DFT results

Within SevenNet-l3i5 (machine-learned potential), Hf2NbVN4 (space group Cm) is found to have a bulk modulus of 248 GPa.
Within DFT-PBEsol, orthorhombic K2AgSb (space group Cmcm) is found to have a bulk modulus of 20 GPa.
Sr3AlO (space group Pm-3m) was studied in DFT-r2SCAN, where its bulk modulus equals 43 GPa.
Within DFT-PBEsol, trigonal Ti2HfCN2 (space group P-3m1) is found to have a bulk modulus of 277 GPa.
Within DFT-PBEsol, monoclinic Pd5Au (space group C2/m) is found to have a bulk modulus of 200 GPa.
tetragonal KNaTl2Cl8 (space group I-4) was studied in DFT-PBEsol, where its bulk modulus equals 15 GPa.
monoclinic SnGe2SiSe8 (space group P2) was studied in DFT-r2SCAN, where its bulk modulus equals 19 GPa.
Within MACE-MPA-0 (machine-learned potential), orthorhombic MgHg2Te3 (space group Cmc21) is found to have a bulk modulus of 34 GPa.
cubic Y2PdAg (space group Fm-3m) was studied in DFT-PBEsol, where its bulk modulus equals 88 GPa.
orthorhombic Ti5Pt3 (space group Cmmm) was studied in EAM (force field), where its bulk modulus equals 136 GPa.
tetragonal KNaH2 (space group P4/mmm) was studied in CHGNet 0.3.0 (machine-learned potential), where its bulk modulus equals 16 GPa.
cubic MnCr3Pt12 (space group Im-3m) was studied in DFT-PBEsol, where its bulk modulus equals 261 GPa.
monoclinic Mg6STe5 (space group C2/m) was studied in DFT-PBEsol, where its bulk modulus equals 53 GPa.
tetragonal FeCoPt2 (space group I4/mmm) was studied in SevenNet-l3i5 (machine-learned potential), where its bulk modulus equals 225 GPa.
Within DFT-PBEsol, GdPd2Ga3 (space group P6/mmm) is found to have a bulk modulus of 123 GPa.
FeRhPdZn (space group F-43m) was studied in MACE-MPA-0 (machine-learned potential), where its bulk modulus equals 183 GPa.
orthorhombic Y2Sc2BiTe3 (space group Cmmm) was studied in DFT-r2SCAN, where its bulk modulus equals 63 GPa.
Within DFT-PBEsol, cubic Sr2AgBi (space group Fm-3m) is found to have a bulk modulus of 36 GPa.
Within DFT-HSE06, RbAuO (space group I4/mmm) is found to have a bulk modulus of 28 GPa.
tetragonal Zr2TiAu (space group P4/mmm) was studied in PET-OMAD-S (machine-learned potential), where its bulk modulus equals 111 GPa.
Within DFT-PBEsol, AgCuIn2Te4 (space group I-42m) is found to have a bulk modulus of 48 GPa.
Sr2CaAs2O8 (space group R-3m) was studied in DFT-PBEsol, where its bulk modulus equals 94 GPa.
Within PET-OMat-S (machine-learned potential), cubic PdCuZnAl (space group F-43m) is found to have a bulk modulus of 132 GPa.
Within DFT-r2SCAN, rhombohedral Cs2RbK2LiBi2 (space group R3m) is found to have a bulk modulus of 11 GPa.
Within DFT-PBEsol, trigonal SnPb2P2Se6 (space group P3) is found to have a bulk modulus of 38 GPa.
Within MACE-MPA-0 (machine-learned potential), tetragonal Ga3Al2N2P3 (space group I-4m2) is found to have a bulk modulus of 102 GPa.
Within DFT-PBEsol, tetragonal VRuGa (space group I4mm) is found to have a bulk modulus of 214 GPa.
hexagonal Nb2V3Rh (space group P63/mmc) was studied in DFT-HSE06, where its bulk modulus equals 230 GPa.
tetragonal SrCa2Ga (space group P4/mmm) was studied in DFT-PBEsol, where its bulk modulus equals 22 GPa.
Within DFT-PBEsol, tetragonal NbPt2 (space group I4/mmm) is found to have a bulk modulus of 263 GPa.
orthorhombic CdHg2STe2 (space group Imm2) was studied in Stillinger-Weber (force field), where its bulk modulus equals 47 GPa.
monoclinic InAl4As3Sb2 (space group C2) was studied in PET-OMat-S (machine-learned potential), where its bulk modulus equals 56 GPa.